At the HSE06 level, orthorhombic BaCuGa2 in Cmcm shows an E_f of -0.38 eV atom⁻¹.

At the r²SCAN level, CrNbCN in C2/m shows an E_f of -0.67 eV atom⁻¹.

According to PBEsol, orthorhombic BeHg2SSe2 in Imm2 has an E_f of -0.35 eV atom⁻¹.

According to LDA, rhombohedral Sr3Bi2 in R-3c (remark: doubtful: it includes the strain energy of another functional's geometry) has an E_f of -0.85 eV atom⁻¹.